DFT results

r²SCAN gives a (100) slab of tetragonal Nb₂Pd (I4/mcm, No. 140) (12.6 Å film) an E_vac − E_F of 4.07 eV. r²SCAN+rVV10 gives orthorhombic AlNiSc₂ (Pmm2, No. 25) a DOS within ~0.4 eV of E_F of 0.558 states/eV per atom. GGA-PBEsol gives a neutral In-on-Ag antisite in YScAgIn (F-43m) (32-atom cell) a DOS within ~0.4 eV of E_F of 0.849 states/eV per atom. HSE gives a Br-on-Se substitution (Br_{Se}) in orthorhombic S₂Sc₂Se (Immm, No. 71) (1 in 7) (remark: doubtful: it includes the strain energy of another functional's geometry) a substitutional energy of 0.60 eV. GGA-PBEsol predicts that monoclinic ordered Sn₀.₅Si₀.₅Ge₂C (Pm, No. 6) has a cell volume per atom of 16.4 A^3/atom. r²SCAN+D3(BJ)-ATM gives the (100) surface of Ag3Sn (I4/mmm) (4.2 Å film) a computed band-gap energy of 0.00 eV. Measurements on bulk Ag3Sn (Pmmn) find a band gap of 0 eV (a metal, no gap). BEEF-vdW predicts that P substituting for Se (site 1 of 2) in NbWS3Se (P3m1) (12.5% P) (remark: doubtful: the cells may differ in a second way, such as a distortion that only some of them made, so their differences needn't come from the stated change) has a DOS within ~0.4 eV of E_F of 0.479 states/eV per atom. DD-r²SCANH gives a Sn-on-P substitution (Sn_{P}) in hexagonal LaO₄P (1 in 6) a net μ_spin per cell of 1 Bohr magnetons and a maximum site-projected spin moment of 0.246 Bohr magnetons. r²SCAN+SOC predicts that a (11-20) slab of rhombohedral ordered In₀.₈Ga₀.₂Te₀.₆Se₀.₄ (R-3m, No. 166) (8.4 Å film) (remark: doubtful: it includes the strain energy of another functional's geometry) has a surface formation energy of 0.21 J m-2. r²SCAN+D3(BJ) gives a Te-on-As substitution (Te_{As}) in rhombohedral As₂BaLi₄ (R-3m, No. 166) (1 in 14) a substitutional energy of -0.17 eV. r²SCAN gives monoclinic As₂MgPd₇Sb₂ (C2/m, No. 12) a ΔH_f of -0.40 eV atom⁻¹. r²SCAN predicts that Be substituting for In in delafossite CuInO2 (R-3m) (1 in 7) has a substitutional energy of 0.01 eV.